DFT results

Compound & Space group & System & Theory & Remark & Isotropic ⁶⁹Ga hyperfine coupling a [MHz] & Axial ⁶⁹Ga hyperfine coupling b (A∥ = a + 2b) [MHz] \\
\hline
wurtzite GaN & P63mc & vacancy of N next to interstitial H, charge +1, spin 1/2, about Cs symmetry, nucleus: Ga with 4 N at 1.94 to 1.95 Å, 3.12 Å from the atom with the most spin, mean of 2 alike & r2SCAN on HSE06 geometries & this charge is never the stable one; the isotropic part lacks core polarization; in a test radical the isotropic part was over 25% off the all-electron value & 55.1 & 2.97 \\